DFT results

* MoCoPt₂ (space group #25), up-down-up-down spin configuration: HISS (remark: doubtful) total energy relative to the calculation initialised with parallel magnetic moments -16.22 meV per Co atom
* Na₂CoF₂Cl₂ (space group #12), spiral magnetic structure, 90° turn angle: PBEsol (remark: doubtful: the cells may be in different spin or electronic states, so their differences needn't come from the stated change) total energy relative to the calculation initialised with parallel magnetic moments -41.61 meV per Co atom
* Ir₅Co (space group #38), up-down-up-down spin configuration: PBEsol (remark: doubtful) total energy relative to the calculation initialised with parallel magnetic moments 13.18 meV per Co atom
* hcp Co, up-down-up-down spin configuration: r2SCAN (remark: doubtful) total energy relative to the calculation initialised with parallel magnetic moments 312.8 meV per Co atom
* BaCoSeSO8 (space group Cm), spins up-up-down: LDA (remark: doubtful) total energy relative to the calculation initialised with parallel magnetic moments 18.70 meV per Co atom
* CoPt₄ (space group #166), spiral magnetic structure, 120° turn angle: PBEsol (remark: doubtful) total energy relative to the calculation initialised with parallel magnetic moments 248.0 meV per Co atom
* Ca3CoO (space group Pm-3m), spins up-up-down: HISS (remark: doubtful) total energy relative to the calculation initialised with parallel magnetic moments 24.42 meV per Co atom
* Co₂Ir₃Al₄ (space group #47), up-up-down spin configuration: LDA (remark: doubtful) total energy relative to the calculation initialised with parallel magnetic moments 39.57 meV per Co atom
* AlCo₃ (space group #221), 120° magnetic order: PBEsol (remark: doubtful) total energy relative to the calculation initialised with parallel magnetic moments 44.58 meV per Co atom
* IrRhCoCu (space group #156), uudd state: LDA (remark: doubtful) total energy relative to the calculation initialised with parallel magnetic moments 194.3 meV per Co atom
* Co₂Pt (space group #12), up-down-up-down spin configuration: r2SCAN (remark: doubtful) total energy relative to the calculation initialised with parallel magnetic moments 453.0 meV per Co atom
* CoCd (space group P6/mmm), spins 120° order: PBEsol (remark: doubtful) total energy relative to the calculation initialised with parallel magnetic moments 151.9 meV per Co atom
* Ca₂Co₂Cu (space group #71), up-up-down spin configuration: r2SCAN (remark: doubtful) total energy relative to the calculation initialised with parallel magnetic moments -21.23 meV per Co atom
* Ir₃Co (space group #44), up-up-down spin configuration: r2SCAN (remark: doubtful) total energy relative to the calculation initialised with parallel magnetic moments 132.9 meV per Co atom
* CoF2 (space group Pa-3), spins tetrahedral: PBEsol (remark: doubtful) total energy relative to the calculation initialised with parallel magnetic moments 42.24 meV per Co atom
* Rh₂CoBi (space group #139), up-up-down spin configuration: HSE06 (remark: doubtful) total energy relative to the calculation initialised with parallel magnetic moments 66.33 meV per Co atom
* Ir₂CoPt (space group #99), uudd state: HSE06 (remark: doubtful) total energy relative to the calculation initialised with parallel magnetic moments 14.32 meV per Co atom
* ZrCo₄Cu (space group #216), noncollinear tetrahedral spin configuration: HSE06 (remark: doubtful) total energy relative to the calculation initialised with parallel magnetic moments 346.0 meV per Co atom
* Rh4CoSi2 (space group R-3m), spins 120° spiral: PBEsol (remark: doubtful) total energy relative to the calculation initialised with parallel magnetic moments -9.692 meV per Co atom
* ordered Hf₀.₂₅Zr₀.₇₅CoPtIn (space group #215), uudd state: PBEsol (remark: doubtful) total energy relative to the calculation initialised with parallel magnetic moments 4.663 meV per Co atom
* CoO (space group F-43m), spins up-up-down-down: HSE06 (remark: doubtful: the result may owe much to the strain of another method's geometry) total energy relative to the calculation initialised with parallel magnetic moments -159.2 meV per Co atom